GGA-PBEsol predicts that a (10-10) surface slab of AuCuSb<sub>2</sub> (thickness t ≈ 11 Å) has a calculated E<sub>g</sub> of 0.00 eV. GGA-PBEsol predicts that Co-site Pt (next to 2 Co, 4 Fe and 6 Ni) in Fe<sub>2</sub>Co<sub>3</sub>Ni<sub>3</sub> [P-4m2] (substitution level 1/12) has a density of electronic states g(E) within roughly 0.4 eV on either side of the Fermi level of 0.874 states/eV per atom, a net spin magnetic moment per cell of 46.37 μ_B and a highest spin magnetic moment among all atomic sites of 2.714 μ_B.